Simulation summary

[HSE06 on r2SCAN geometries] Te-doped In₂O₃ (Ia-3, 9.5×10²⁰ cm⁻³, 3.12% of In sites substituted), r2SCAN cell dimensions of the dopant-free crystal, periodic neutral dopants on 6-coordinate sites with O ligands, local point group 3, spin-orbit effects excluded (remark: this method missed its lab check; another form is close in energy, and other methods may prefer it): Fermi level above the valence band edge = 3.838 eV, rise of the absorption edge = 1.264 eV, optical effective mass of the electrons = 0.404 m_e, unscreened plasma energy = 1.81 eV
[HSE06] ordered Hf₀.₅Zr₀.₅O₂ (#7), Sr–Sr defect pair (SrHf–SrHf), polar orthorhombic phase, Hf and Zr in alternate (001) planes, charge -1, spin 1/2, about C1 symmetry, nucleus: O with 1 O at 2.06 Å, 1 Hf at 2.11 Å, 1 Zr at 2.11 Å and 1 Sr at 2.28 Å, with the most spin (remark: this charge is never the stable one): isotropic ¹⁷O hyperfine coupling a = -62.8 MHz, axial ¹⁷O hyperfine coupling b (A∥ = a + 2b) = -94.9 MHz, quadrupole coupling eQVzz/h of ¹⁷O = -9.46 MHz, field-gradient asymmetry η = 0.38, net spin on the atom (in its Voronoi cell) = 0.583 electrons, net s spin on the atom (in its PAW sphere) = 0.012 electrons
[PBEsol ΔSCF on r2SCAN geometries] hexagonal boron nitride, B–Al defect pair (BN–AlB), at the measured lattice, charge 0, atom: B with 2 B at 1.56 Å and 1 Al at 2.09 Å, part of the defect (remark: such values missed their lab check, which had only other elements): core-level B 1s binding-energy shift (relative to the perfect crystal) = -2.57 eV
[r2SCAN] diffusion of the interstitial C in bulk MnP-type NiSi (remark: not checked against measurements): migration barrier = 1.02 eV
[spin-polarized r2SCAN+rVV10 on geometries relaxed without spin] TiN/o-ZrO₂/TiN stack in short circuit ((001)-oriented Pca2_1 film, Ti-terminated (111) electrodes), 8 cation planes thick, rock-salt TiN strained to fit the film, abrupt single-domain model, polarization counted from cubic fluorite, with 1/2 O removed for each outermost cation at its top interface, polarized toward the top interface (remark: the same calculation in HSE06 missed its lab check; a band edge is near the Fermi level in r2SCAN+rVV10, so carriers may spill into the film; electrons in the film probably pin an interface's barrier): electron barrier (interface that the polarization points away from) = 0.83 eV, electron barrier (interface that the polarization points toward) = 0.23 eV, hole barrier (interface that the polarization points away from) = 3.59 eV, hole barrier (interface that the polarization points toward) = 4.20 eV
[r2SCAN] a-InGaO (In:Ga = 3:1), O atom (bonded to 3 In and 1 Ga; 3.52 Å from the defect) at interstitial H (charge +1; as a hydroxyl; nearest metals In at 2.4 Å, In at 2.4 Å, In at 2.8 Å, In at 2.9 Å and In at 2.9 Å) (remark: such values missed their lab check; a learned potential made the glass): quadrupole coupling C_Q of ¹⁷O = 2.80 MHz, field-gradient asymmetry η = 0.78
[r2SCAN+rVV10] initially clean anatase TiO₂(001) after substitution of 7.0 O atoms per nm², each by 2 Br, reaction O(surface) + Br2(g) → 2 Br(surface) + 1/2 O2(g), in-plane supercell area: 1.28 nm2 (remark: not checked against measurements; a rebuilt layer, which a real surface needn't reach; the starting surface has a lower form): mean reaction energy (from zero up to this coverage) = 0.50 eV
[LAK on r2SCAN geometries] amorphous Ga-Zn oxide (Ga:Zn = 1:1), O atom (bonded to 2 Ga and 1 Zn; 3.16 Å from the defect) at an O vacancy (charge +2; the missing O was bonded to 2 Ga and 1 Zn; nearest metals Ga at 2.0 Å, Ga at 2.1 Å, Zn at 2.1 Å, Ga at 2.2 Å and Ga at 3.2 Å) (remark: such values missed their lab check; a learned potential made the glass; includes a lasting rearrangement of the glass): quadrupole coupling C_Q of ¹⁷O = 4.83 MHz
[LAK on r2SCAN geometries] a-GaZnO (Ga:Zn = 1:2), O atom (bonded to 1 Ga and 3 Zn; 3.02 Å from the defect) at interstitial H (charge +1; as a hydroxyl; nearest metals Zn at 2.4 Å, Ga at 2.4 Å, Zn at 2.5 Å, Zn at 2.7 Å and Ga at 2.9 Å) (remark: such values missed their lab check; a learned potential made the glass; the sign means little, as η is near 1): quadrupole coupling C_Q of ¹⁷O = 2.35 MHz
[r2SCAN on HSE06 geometries] carbon (C) (#227), Mg–Ge defect pair (MgC–GeC), charge +1, spin 1/2, about Cs symmetry, nucleus: C with 4 C at 1.49 to 1.54 Å, 2.42 Å from the atom with the most spin (remark: in a test radical the isotropic part was over 25% off the all-electron value): isotropic ¹³C hyperfine coupling a = 6.38 MHz, axial ¹³C hyperfine coupling b (A∥ = a + 2b) = 2.34 MHz
[r2SCAN+rVV10] Pca2₁ HfO₂ with 12.5% Sc on cation sites, compensated by vacancies on 3.12% of O sites, (001) film under -2% biaxial strain, one quasirandom Hf₂₈Sc₄O₆₂ supercell, lowest of the unconstrained polarization-reversal paths found, 32 f.u. reversed: volume per cation site (at the transition state) = 32.34 Å³, calculated band gap (at the transition state) = 4.52 eV
[harmonic transition-state theory on RPBE//rev-vdW-DF2] dissociation of adsorbed Al(CH₃)₂Cl into adsorbed Al(CH₃)₂ and Cl on Al/Co-terminated CoAl(110) with 14.3 preadsorbed Al atoms per nm², periodic surface cell of 0.91 square nanometres (remark: it may split as it lands; further bonds break past the saddle): log10 of the forward rate constant in s⁻¹ (200 °C) = 11.1, log10 of the forward rate constant in s⁻¹ (300 °C) = 11.4, log10 of the forward rate constant in s⁻¹ (400 °C) = 11.7